Crystal & Space group & System & Theory & Remark & Result \\
\hline
SrZnF$_4$ & C2/c, no. 15 & - & GGA-PBEsol & - & a-axis length 7.692 Å; cell parameter along the b axis 11.62 Å; lattice parameter c 5.439 Å \\
MgCr$_5$Te$_6$Se$_2$ & R3m, no. 160 & - & GGA-PBEsol & doubtful: the average over energy may be far from the value at the Fermi level itself, and can even change the other way & DOS within ~0.4 eV of E$_F$ 0.287 states/eV per atom \\
Zr$_2$VAl$_3$ & R-3m, no. 166 & neutral Va$_{\mathrm{V}}$ center, 24-atom cell & LDA & - & DOS within ~0.4 eV of E$_F$ 0.900 states/eV per atom \\
Y2TeSe & R3m & Cl substituting for Se, 1 in 7 & MS-B86bl & doubtful: it includes the strain energy of another functional's geometry & substitution energy 1.83 eV \\
Hf$_2$Pt$_2$S$_3$Se$_5$ & - & neutral Vac$_{\mathrm{Se}}$ center (site 2 of 3) in a sheet, 36-atom cell & HISS & - & theoretical largest gap near E$_F$ 1.605 eV; theoretical E$_{LUMO}$ − E$_{HOMO}$ 1.605 eV \\
BaSnS3 & C2/m & - & GGA-PBEsol & - & threshold energy for strong absorption (10 per micrometer) 2.477 eV; R at 589 nm 25.44 %; refractive index at 589 nm 3.029; absorption index k at 589 nm 0.128; refractive index at 193 nm 2.049; absorption index k at 193 nm 2.118 \\
Cu$_3$SbTe$_4$ & I-42m, no. 121 & - & r2SCAN+rVV10 & - & V/N 27.4 A^3/atom \\
Zr$_2$N$_2$Te & P6$_3$/mmc, no. 194 & - & GGA-PBEsol & - & lowest optical phonon frequency at Γ (imaginary shown as negative) 69.63 cm^-1 \\